DFT results

WC-type RuB, cadmium substituting for ruthenium, 1-in-18 replacement by DFT-PBEsol -> substitutional energy 4.3 eV
tetragonal HfZrAuAg intermetallic (No. 99) by hybrid DFT (HSE06) (remark: doubtful: it includes the strain energy of another functional's geometry) -> formation energy per atom -0.4 eV/atom
hexagonal W<sub>3</sub>MoS<sub>2</sub>Se<sub>6</sub> (No. 187), neutral sulfur self-interstitial, 36-atom supercell, referenced to the pure elements by PET-OMat-S (machine-learned potential) (remark: doubtful: it includes the strain energy of another functional's geometry) -> ΔE<sub>f</sub> 1.9 eV
monoclinic BaMg<sub>4</sub>In<sub>8</sub> intermetallic (No. 12), neutral nitrogen at an interstitial site, 26-atom simulation cell by hybrid DFT (HSE06) -> density of states N(E) averaged over approximately E<sub>F</sub> ± 0.4 eV 0.328 states/eV per atom
hexagonal IrNi<sub>5</sub> intermetallic (No. 189) by MACE-MPA-0 (machine-learned potential) -> formation energy per atom 0.0 eV/atom
monoclinic Fe<sub>2</sub>Pd<sub>8</sub>Ag intermetallic (No. 12), (100)-oriented surface, t<sub>film</sub> = 6.6 Å by hybrid DFT (HSE06) (remark: doubtful: the result may have an error that comes from the set-up or the analysis) -> maximum spin magnetic moment on a single atom 3.820 Bohr magnetons
CoNiV4Se8 (P-1) by MACE-MPA-0 (machine-learned potential) -> bulk modulus B 67 GPa
tetragonal Pt<sub>3</sub>Pd<sub>2</sub> intermetallic (No. 139), (110)-oriented surface, t<sub>film</sub> = 5.8 Å by DFT-PBEsol -> theoretical band gap 0.0 eV